First-principles data

Within DD-PBE0 on HSE06 geometries, the Mg-Li pair (Mg_Zn–Li_Zn) in zinc monoxide (charge 0, spin 1/2, about Cs symmetry, nucleus: Zn with 4 O at 1.93 to 2.02 Å, 2.02 Å from the atom with the most spin) is found to have a zinc-67 nuclear quadrupole coupling constant (NQCC) of 17.0 MHz and an atomic spin population (Voronoi partitioning) of 0.010 electrons.